Calculated properties

rhombohedral V2O3 by revPBE → energy of formation -2.1 eV per atom [experimental value: formation enthalpy -1218.8 kJ/mol (hexagonal, 298 K)]